First-principles data

MACE-MPA-0 (machine-learned potential) run on CuLi₂AsS₄ [I-42m, No. 121] finished: bulk modulus K = 39 GPa
DFT (PBEsol) run on strontium aluminate [Pnma, No. 62], under 5 GPa pressure (remark: without LO-TO splitting) finished: maximum zone-center phonon frequency (no LO-TO splitting) = 766 cm^-1
MS-B86bl run on zirconium platinum oxide ZrPtO₄ [I4₁md, No. 109] finished: cell volume per atom = 12 Å3/atom
DFT (PBEsol) run on cesium lead fluoride CsPb₂F₅ [I4/mmm, No. 139] finished: lowest q = 0 optical phonon frequency ν_opt (minus sign if imaginary) = 46.69 cm^-1, ε_∞ (isotropic average) = 3.342, long-wavelength refractive index n_∞ averaged over polarisation directions = 1.828, optical anisotropy Δn (n_e − n_o) = -0.113
MACE-MPA-0 (machine-learned potential) run on Ga₂In₂S₅Se [C2, No. 5] (remark: without LO-TO splitting) finished: maximum zone-center phonon frequency (no LO-TO splitting) = 315 cm^-1
SevenNet-0 (machine-learned potential) run on scandium tin oxide Sc₆Sn₂O [Fm-3m, No. 225] finished: cell volume per atom = 20 Å3/atom
DFT (PBEsol) run on copper mercury oxide Cu₂HgO₃ [R-3m, No. 166] finished: elastic modulus C33 = 306.0 GPa, elastic modulus C44 = 7.76 GPa, ν_VRH = 0.451, polycrystalline longitudinal sound velocity = 4.350 km/s, polycrystalline transverse sound velocity = 1.296 km/s, Debye temperature (elastic) = 195.7 K
HSE03 run on Ru2PtNi [Cmmm], +0.8% biaxial strain in the (100) plane finished: computed band gap = 0.0 eV